At the r2SCAN on HSE06 geometries level, Sc_{Hf}-Lu_{Hf} in m-hafnia (charge -1, spin 1/2, about C1 symmetry, nucleus: Lu with 7 O at 2.14 to 2.33 Å, part of the defect, 2.24 Å from the atom with the most spin) (remark: this charge is never the stable one; the isotropic part lacks core polarization) shows an isotropic ¹⁷⁵Lu hyperfine coupling a of -25.4 MHz and an axial ¹⁷⁵Lu hyperfine coupling b (A∥ = a + 2b) of 2.10 MHz.